DFT results

[r²SCAN] a-InGaZnO₄, Ga atom (bonded to 4 O; 3.12 Å from the defect) at an O vacancy holding two H (charge 0; as two H on metals; the missing O was bonded to 3 In and 1 Zn; nearest metals Zn at 1.9 Å, In at 2.2 Å, In at 2.2 Å, In at 2.3 Å and Zn at 3.0 Å) (remark: not checked against measurements; a learned potential made the glass; with the core hole its sign may differ): Ga 1s XPS binding energy shift (initial-state approximation) referenced to the mean of all Ga sites in the defect-free film = -0.09 eV, initial-state ΔBE(Ga 1s) vs. the same atom without the defect = 0.02 eV